First-principles data

We ran DFT-HSE06 on a K–Zr defect pair (Kᵢ–Zr_Si) in α-quartz O₂Si [P3₂21] (charge 0, spin 1/2, about C1 symmetry, nucleus: K with 8 O at 2.43 to 3.04 Å, part of the defect, 3.22 Å from the atom with the most spin) (remark: this charge is never the stable one; the isotropic part lacks core polarization) and found that its principal hyperfine constant A of ³⁹K with the least absolute value is 4.23 MHz, its intermediate-magnitude principal value of the ³⁹K hyperfine tensor is 4.31 MHz and its ³⁹K hyperfine tensor eigenvalue largest in magnitude is 5.05 MHz.